Calculated properties

Formula & Symmetry & Functional & E_f [eV atom⁻¹] \\
\hline
AlTa3Te6 & Pnma & r2SCAN+rVV10 & -0.5 \\
Mg3Ru2CuSn3 & P-62m & DFT-r2SCAN & -0.1 \\
Ti3PO2 & P-3m1 & DFT-r2SCAN & -2.0 \\
Ti3Ni4Al & P4/mmm & DFT-r2SCAN & -0.4 \\
Ba2AgAuZn & P2_1/m & DFT-r2SCAN & -0.4 \\
SrNiPdSn2 & I-4m2 & DFT-r2SCAN & -0.5 \\
CaFe5P3 & Cmcm & DFT-r2SCAN & -0.5 \\
Sr3Ca2YTe6 & C2/m & r2SCAN+rVV10 & -1.9 \\